{"compound": "LaNiZn2", "space_group": "R3m", "method": "r²SCAN", "λ at the reflectance dip [nm]": 550, "reflectivity at the bottom of the spectral dip [%]": 51}